Calculated properties

* SrGe2 (P-3m1): r²SCAN highest phonon energy 28 meV
* monoclinic GaAl2CrS6 (No. 15), at T = 300 K: r²SCAN frequency below which heat is carried in 100 nm grains (50%) 63 cm-1, frequency below which heat is carried in 100 nm grains (90%) 200 cm-1
* cubic Hf3SiO8 (No. 215): r²SCAN strongest Raman line 580 cm-1, strongest Raman line percent of area 37, strongest Raman line efficiency 100 ×10⁻⁹ per cm per sr, total Raman efficiency 280 ×10⁻⁹ per cm per sr, mean electronic permittivity 4.41
* rhombohedral Ba3CaIrO6 (No. 167): r²SCAN rms displacement along one axis at 0 K (Ba) 0.036 Å, rms displacement along one axis at 0 K (Ca) 0.045 Å, rms displacement along one axis at 0 K (Ir) 0.027 Å, rms displacement along one axis at 0 K (O) 0.059 Å
* rhombohedral CaBi2PdO6 (No. 146): r²SCAN elastic constant (C15) -17.9 GPa
* monoclinic Y(SeO3)F (No. 14), at T = 600 K: r²SCAN frequency below which heat is carried in 100 nm grains (50%) 61 cm-1, frequency below which heat is carried in 100 nm grains (90%) 325 cm-1
* NaBa4B3N6 (Im-3m): r²SCAN electronic permittivity 4.04, ionic permittivity 12.5, refractive index 2.01, birefringence 0.000, reflectance below the gap 0.113, electronic polarisability 29.8 Å³ per formula unit
* orthorhombic-I ZrO2 (No. 61), hole transport: HSE06+SOC Seebeck coefficient at 900 K (doping 1e+18 per cm³) 774 μV/K, Seebeck coefficient at 900 K (doping 1e+19 per cm³) 576 μV/K, Seebeck coefficient at 900 K (doping 1e+20 per cm³) 377 μV/K, Seebeck coefficient at 900 K (doping 1e+21 per cm³) 178 μV/K